Simulation summary

At the PET-OMat-S (machine-learned potential) level, CuIrMoW (Pmm2) (at p = 10 GPa) shows an average volume per atom of 14 Å³/atom.
At the r²SCAN level, NaSSeY (R3m) shows an average volume per atom of 24 Å³/atom.